First-principles data

Task: estimate the DFT-HSE06 result for V_O+H near the interface of the HfO<sub>2</sub>/SiO<sub>2</sub>/Si(001) stack (model 2) (distance from interface 1 0.0 Å, within Si, upper (001) face adjoining SiO<sub>2</sub>) (remark: one site in one model; not checked against measurements).
Answer: energy required to remove the H atom to a free neutral atom at fixed defect charge 0 1.37 eV, hydrogen binding energy referenced to the free atom for a Fermi level at the silicon valence band edge (positive when bound) 2.28 eV, binding energy E<sub>b</sub> with respect to a free H atom (E<sub>F</sub> at Si mid-gap, E<sub>b</sub> > 0 if bound) 1.72 eV and BE relative to gas-phase atomic H (E<sub>C</sub> − E<sub>F</sub> = 0 in Si, positive = favorable binding) 1.71 eV